| compound | symmetry | method | enthalpy of mixing ΔH_mix from the I4mm end members Ba4BiSb and Sr4BiSb [meV atom⁻¹] |
|---|---|---|---|
| BaBiSbSr3 | #44 | DFT (PBEsol) | 29.63 |